r2SCAN meta-GGA gives a Zn atom (bonded to 4 O; 3.46 Å from the defect) at an O vacancy holding one H (charge -1; as H on metal; the missing O was bonded to 2 In, 1 Ga and 1 Zn; nearest metals In at 2.1 Å, Ga at 2.1 Å, Zn at 2.2 Å, In at 2.3 Å and Zn at 3.3 Å) in InGaZnO4 with an amorphous structure (remark: such values missed their lab check; a learned potential made the glass; it may ionize in a larger cell; metals trap two of the electrons, and in HSE06 such forms are almost never as stable as charge +1) a ⁶⁷Zn NQCC (C_Q) of 19.9 MHz and an electric-field-gradient (EFG) asymmetry η of 0.44.